First-principles data

With r2SCAN, we obtain for V2PtC (P63/mmc) (rich: C) a surface energy γ of the lowest-energy face in its most stable termination at the carbon-rich limit of 1.48 J/m2 and a work function Φ for the most stable facet and termination at the C-rich limit of 4.60 eV. With r2SCAN, we obtain for Ti3C2As (P-3m1) a surface energy γ of the lowest-energy face in its most stable termination at the carbon-rich limit of 1.19 J/m2 and a work function Φ for the most stable facet and termination at the C-rich limit of 4.10 eV.